Simulation summary

Ir substituting for Rh (Ir_Rh) in InZnRhSr (R3m) (substitution level 1/8) was studied in DFT (PBEsol), where its energy of substitution equals 0.33 eV. Within PET-OMAD-S (machine-learned potential), S substituting for Se (S_Se) (site 2 of 3) in NiPd3Se8 (C2/m) (substitution level 1/24) (remark: doubtful: it includes the strain energy of another functional's geometry) is found to have an energy of substitution of 0.09 eV. B substituting for C (B_C) (site 1 of 3) in Ti5ZrC6 (P-3m1) (substitution level 1/24) was studied in hybrid DFT (HSE06), where its energy of substitution equals 1.44 eV. Within DFT (r2SCAN), Cd substituting for In (next to 6 Pd) in Y2PtPd3In2 (P3m1) (1 in 8) is found to have an energy of substitution of 0.49 eV. N substituting for O (N_O) (next to 1 Cd and 3 Zn) in ordered Cd0.2Zn0.8O (I-4) (substitution level 1/15) was studied in DFT (PBEsol), where its energy of substitution equals 4.44 eV. Sb substituting for Se (Sb_Se) (site 7 of 7) in ordered Sn0.75Ge0.25S0.25Se1.75 (P3m1) (substitution level 1/28) was studied in DFT (r2SCAN) (remark: doubtful: it includes the strain energy of another functional's geometry), where its energy of substitution equals 2.11 eV. Ir substituting for Si (Ir_Si) in xifengite (Fe5Si3) (substitution level 1/12) was studied in DFT (PBEsol), where its energy of substitution equals 2.73 eV. Ni substituting for Cu (Ni_Cu) (site 3 of 4) in Cu9PdRh2 (P4/mmm) (substitution level 1/36) was studied in DFT (r2SCAN), where its energy of substitution equals 0.23 eV. Within DFT (PBEsol), Ga substituting for Zn (Ga_Zn) (next to 3 In and 6 La) in InZnLa (P31m) (substitution level 1/9) is found to have an energy of substitution of -0.53 eV. Within PET-OMat-S (machine-learned potential), Cu substituting for Pd (Cu_Pd) (6-fold site) in TlPd2Se3 (P-3m1) (substitution level 1/12) is found to have an energy of substitution of 0.99 eV. Sr substituting for Ba (Sr_Ba) in Ga2Ni3Ba (P-1) (substitution level 1/4) was studied in rev-vdW-DF2 (remark: doubtful: it includes the strain energy of another functional's geometry), where its energy of substitution equals -0.03 eV. Si substituting for As (Si_As) in FeZr6As2 (P31m) (substitution level 1/6) was studied in hybrid DFT (HSE06), where its energy of substitution equals 1.08 eV.